{"formula": "Tl2MoO4", "sg": "C2", "xc": "r2SCAN", "crystal density [g/cm3]": 6.91, "energy above the lowest-energy combination of other phases [meV/atom]": -85, "energy of cohesion [eV per atom]": 4.70}
{"formula": "Ge3AsTe2", "sg": "R-3m", "xc": "r²SCAN+rVV10", "crystal density [g/cm3]": 5.81, "energy of cohesion [eV per atom]": 3.39, "electronic DOS g(EF) [per eV per atom]": 0.094}
{"formula": "Ti2VFe4Al", "sg": "P4/mmm", "xc": "r2SCAN", "crystal density [g/cm3]": 6.86, "energy above the lowest-energy combination of other phases [meV/atom]": 45, "energy of cohesion [eV per atom]": 4.75, "electronic DOS g(EF) [per eV per atom]": 0.08}
{"formula": "Ca2ZnP2", "sg": "Cmc21", "xc": "PBEsol", "crystal density [g/cm3]": 3.24}
{"formula": "Pb2SnF6", "sg": "Cmcm", "xc": "r²SCAN+rVV10", "crystal density [g/cm3]": 6.79, "energy above the lowest-energy combination of other phases [meV/atom]": 43, "energy of cohesion [eV per atom]": 4.17}
{"formula": "ZrGeP4", "sg": "I4/mcm", "xc": "r²SCAN+rVV10", "crystal density [g/cm3]": 4.19, "energy above the lowest-energy combination of other phases [meV/atom]": 263, "energy of cohesion [eV per atom]": 4.34, "electronic DOS g(EF) [per eV per atom]": 0.16}
{"formula": "filled skutterudite LaFe4P12", "xc": "r2SCAN", "crystal density [g/cm3]": 5.13, "energy above the lowest-energy combination of other phases [meV/atom]": -2, "energy of cohesion [eV per atom]": 4.28, "electronic DOS g(EF) [per eV per atom]": 0.41, "experiment": "density 5.08 g/cm³ (X-ray density, X-ray diffraction)"}
{"formula": "LaPd2Al3", "sg": "P6/mmm", "xc": "r2SCAN", "crystal density [g/cm3]": 6.41, "energy above the lowest-energy combination of other phases [meV/atom]": -42, "electronic DOS g(EF) [per eV per atom]": 0.44}
{"formula": "CaGaGe", "sg": "P63/mmc", "xc": "PBEsol", "crystal density [g/cm3]": 4.70, "electronic DOS g(EF) [per eV per atom]": 0.23}
{"formula": "Ca2PdH5", "sg": "Cmmm", "xc": "r²SCAN+rVV10", "crystal density [g/cm3]": 3.67, "energy above the lowest-energy combination of other phases [meV/atom]": 19, "energy of cohesion [eV per atom]": 3.18, "electronic DOS g(EF) [per eV per atom]": 0.08}
{"formula": "calcite-type FeBO3", "xc": "r²SCAN+U", "crystal density [g/cm3]": 4.23, "energy above the lowest-energy combination of other phases [meV/atom]": -28, "experiment": "density 4.28 g/cm³ (trigonal, 298 K, X-ray density)"}
{"formula": "Bi2Mn2Te5", "sg": "P-3m1", "xc": "r²SCAN+rVV10", "crystal density [g/cm3]": 7.10, "energy above the lowest-energy combination of other phases [meV/atom]": 23, "energy of cohesion [eV per atom]": 3.10}